Simulation summary

Calculations on an F atom (bonded to 2 Zn of the surface; one of 3 alike) of reacted NF3 (split into NO (with O from the slab, with no bond to the surface) and 3 × F (on Zn)) on fluorinated wurtzite ZnO(10-10) (F coverage 11.9 nm⁻²) (coverage 0.75 × 10¹⁴ cm⁻²) with r2SCAN+rVV10 (remark: the surface is metastable, as it has a lower form; other products may be lower) yield a shortest F(adsorbate)–Zn(surface) bond length of 1.90 Å, a longest F–Zn(surf) bond length of 1.98 Å and a Δz above the uppermost heavy atom of the adsorbate-free surface of -1.5 Å.